crystal  space group  functional  absorption of a small sphere in water (400 to 700 nm) [μm²/μm³]  absorption of a small sphere in water (700 to 1350 nm) [μm²/μm³]
monoclinic CuTeSe2  Cm  r2SCAN+rVV10  22  9.3